Calculated properties

Si(110):H (1 H per top Si) + 3.2 HF/nm², recoil ejection of SiF3 from the surface, 5.712 eV center-of-mass recoil of SiF3 along the outward normal, with its Si atom 0.97 Å below the highest atom and 1 Si-Si bond to the substrate, cell area 1.25 nm², T = 0 K, one trajectory by r2SCAN molecular dynamics -> m(SiF3) within the atomic spheres at t = 14.8 fs 0.00 Bohr magnetons, m(SiF3) within the atomic spheres at t = 31.3 fs 0.00 Bohr magnetons, m(SiF3) within the atomic spheres at t = 49.3 fs 0.00 Bohr magnetons, m(SiF3) within the atomic spheres at t = 70.3 fs 0.00 Bohr magnetons, m(SiF3) within the atomic spheres at t = 97.3 fs 0.30 Bohr magnetons, m(SiF3) within the atomic spheres at t = 133.3 fs 0.44 Bohr magnetons